Computed values

dissociation of cyclic CH(SiH$_{3}$)CHCHCHCH* into (Cp)* + SiH$_{3}$* on Si-terminated Mo$_{5}$Si$_{3}$(110) | harmonic transition-state theory on rev-vdW-DF2 (remark: this method missed its lab check on barriers; it probably has a faster way to split) | log10 of the forward rate constant in s⁻¹ at 200 °C 2.3 | log10 of the forward rate constant in s⁻¹ at 300 °C 4.4 | log10 of the forward rate constant in s⁻¹ at 400 °C 5.8 | log10 k$_{b}$ (s⁻¹ per site, unit coverages) at 300 °C 0.7 | log10 of the reaction probability per incident gas molecule at 300 °C -0.2
α-cristobalite SiO2(101) with 4.9 single silanols per nm², band of the O-H stretch of weakly hydrogen-bonded OH bonded to Si (the higher in wavenumber of 2 such; 3 modes per cell) at the reacting site before the step O-H* + MoOCl4 → O-MoOCl3* + HCl, 1.6 nm² cell | rev-vdW-DF2 | d$_{avg}$ of the bonds involved in the stretching mode 0.976 Å
amorphous Ga-Zn oxide (Ga:Zn = 1:5), O atom (bonded to 1 Ga and 3 Zn; 3.79 Å from the defect) at an O vacancy (charge +2; the missing O was bonded to 4 Zn; nearest metals Zn at 1.9 Å, Zn at 2.0 Å, Zn at 2.3 Å, Zn at 2.4 Å and Ga at 2.9 Å) | HSE06 on r²SCAN geometries (remark: such values missed their lab check; a learned potential made the glass) | C_Q(¹⁷O) -2.78 MHz
Ag_i near the a-Al$_{2}$O$_{3}$/a-InGa$_{3}$Zn$_{2}$O$_{8}$ interface, d = 1.5 Å into a-InGa$_{3}$Zn$_{2}$O$_{8}$ (interface 2), coordination 4 O for charge +3 and 3 O + 1 Zn for charge +1 | DFT (r2SCAN) (remark: one site in one model; the glass itself may hold the carrier; includes a wider rearrangement of the stack; the defect moves or rebonds away from this site; not converged with the cell's size) | E$_{t}$ − E$_{v}$ (+3/+2), a-InGa$_{3}$Zn$_{2}$O$_{8}$ 0.13 eV | E$_{t}$ − E$_{v}$ (+2/+1), a-InGa$_{3}$Zn$_{2}$O$_{8}$ 0.11 eV
a-In-Ga-O (cation ratio In:Ga = 1:1), In atom (bonded to 6 O; 3.88 Å from the defect) at an O vacancy holding two H (charge 0; as two H on metals; the missing O was bonded to 2 In and 1 Ga; nearest metals Ga at 1.7 Å, In at 2.2 Å, In at 2.2 Å, In at 3.6 Å and Ga at 3.7 Å) | HSE06 on r²SCAN geometries (remark: such values missed their lab check, which had only other elements; a learned potential made the glass) | indium-115 quadrupolar coupling C_Q -200 MHz
a bilayer of GaSe-type GaInSe2 (Se-Ga-In-Se from the bottom) sliding from AbbA BaaB to AbbA CbbC stacking, sites lettered from the bottom, anions in capitals | optB86b-vdW (remark: not checked against measurements) | fixed lattice constant (a = a$_{monolayer}$) 3.893 Å | change in the electrostatic potential rise from the vacuum below to the vacuum above -10.3 mV | switchable out-of-plane polarization P_2D (half the absolute change in dipole per area) 0.046 pC/m
hydroxylated hexagonal La2O3(0001), with 10.0 OH per nm², surface O atom (bonded to 2 La, and to Ta of the adsorbate; level with the adsorbate-free surface's top heavy atom) beside the adsorbed product of the step O-Ta(NMe2)4* + H2O → O-Ta(NMe2)3(OH)* + HNMe2 (earlier: Ta(NMe2)5 binds at O-H and loses NMe2 as HNMe2), coverage 0.83 per nm² | r²SCAN ΔSCF on r²SCAN+rVV10 geometries (remark: its lab check passed, but had no case like this; one of several forms of this termination; the surface is metastable, as it has a lower form; the product may have lower forms; a little less sure, as it converged slowly) | O 1s BE (vs. E$_{vac}$ of the adsorbate-free surface, one-point calibration to experiment) 532.78 eV
tetragonal Nb$_{4}$N$_{3}$ in I4/mmm, vacancy-assisted indium migration, occupying the Nb lattice site, associated with a missing Nb atom | DFT (r2SCAN) (remark: not checked against measurements; the host rearranges differently round the pair and the lone vacancy) | solute–vacancy binding energy (positive = attractive) 0.58 eV